Calculated properties

compound	space group	system	theory	mean density of states in a window of roughly ±0.4 eV centred on EF [states/eV per atom]
P4 Pa3	#220	Vac_Pa⁰, calculated in a cell of 28 atoms	HISS	0.618